Calculated properties

α-PbO2-type TiO2 with 1 Sr for Ti and 2 F for O in 16 formula units, lowest arrangement found, stress-free, space group C2 by r2SCAN+rVV10 (remark: not checked against measurements; the α-PbO2-type cell is partly reconstructed; the α-PbO2-type cell's phonons weren't tested) => mean bond length of Ti 1.937 Å, effective coordination number of Ti 5.4, mean bond length of Sr 2.308 Å, effective coordination number of Sr 6